Calculated properties

## intergranular O in bcc Mo (Σ19 (116)[1-10] symmetric tilt boundary), interstitial site, solute coverage 3.27 atoms/nm²
r2SCAN results
shortest O-Mo distance: 2.02 Å
Bader charge of the O solute: -1.22 e
expansion normal to the boundary, relative to the clean one: 0.24 Å